Calculated properties

- TiBr4 + Al(N(CH3)2)3 → Ti(N(CH3)2)Br3 + Al(N(CH3)2)2Br (ligand exchange, gas phase): PBE0-D3(BJ)//ωB97X-D3(BJ) (remark: not checked against measurements) ΔH of reaction at 298 K -55.8 kJ/mol
- the gas-phase reaction Ru(chd)(CO)2 + C6H5OH → RuH(OC6H5)(chd)(CO)2, second reactant: a molecular model of a phenolic hydroxyl; surface modeled: an oxidised carbon mask, or a resist; chd: 1,3-cyclohexadiene: PW6B95-D3(BJ)//ωB97X-D3(BJ) (remark: not checked against measurements) ΔH of reaction at 298 K -13.2 kJ/mol
- gas-phase reaction Al(C2H5)2(CH3O) → AlH(C2H5)(CH3O) + C2H4: PBE0-D3(BJ) (remark: the same calculation in ωB97M-V missed its lab check) molar reaction enthalpy at 298 K 133.8 kJ/mol, entropy change of the reaction at 298 K and 1 bar 146 J/(mol K)
- gas-phase reaction SnH3(NH2) → SnH2 + NH3: PBE0-D3(BJ) (remark: not checked against measurements) enthalpy change of the reaction at 298 K 68.1 kJ/mol, ΔrS(298 K, 1 bar) 132 J/(mol K)
- gas-phase reaction Ti(OMe)3(OtBu) → Ti(OH)(OMe)3 + Me2C=CH2: r2SCAN-D4//PBE0-D3(BJ) (remark: not checked against measurements) enthalpy change of the reaction at 298 K 76.8 kJ/mol
- gas-phase reaction SiH3I → SiH2I + H: r2SCAN-D4//PBE0-D3(BJ) (remark: not checked against measurements) molar reaction enthalpy at 298 K 355.5 kJ/mol
- gas-phase reaction Pt(CH3)2(CO)2 → Pt(CH3)2(CO) + CO: r2SCAN-D4//PBE0-D3(BJ) (remark: not checked against measurements) molar reaction enthalpy at 298 K 157.2 kJ/mol
- gas-phase reaction TiCp(NMe2)3 + H2 → TiH(NMe2)3 + CpH: ωB97M-V//PBE0-D3(BJ) (remark: not checked against measurements) enthalpy change of the reaction at 298 K 134.9 kJ/mol, ΔGr at 298 K and 1 bar 114 kJ/mol, ΔGr at 500 K and 1 bar 101 kJ/mol, ΔGr at 700 K and 1 bar 88 kJ/mol